OH-covered amorphous HfO2 (6.7 nm⁻²) whose OH was then replaced by Cl at 6.7 nm⁻², recoil ejection of HfCl from the surface, outward normal recoil of the entire HfCl group, E = 15.26 eV (2 Hf-O + 3 Hf-Cl bonds to the substrate, Hf depth 2.37 Å from the topmost atom), 1.19 nm² lateral cell, 0 K, 1 trajectory, ejected fragment = kicked atoms + ligands carried along − any that split off / r2SCAN molecular dynamics (remark: a learned potential made the glass) / F_restore on the departing fragment, t = 15.14 fs: 5.31 eV/Å / F_restore on the departing fragment, t = 31.43 fs: 7.04 eV/Å / F_restore on the departing fragment, t = 48.28 fs: 6.57 eV/Å / F_restore on the departing fragment, t = 68.64 fs: 3.08 eV/Å / F_restore on the departing fragment, t = 95.64 fs: 2.19 eV/Å / F_restore on the departing fragment, t = 126.54 fs: -0.09 eV/Å